[DFT-PBEsol] thortveitite-type scandium digermanate (#12): heat of formation = -2.60 eV per atom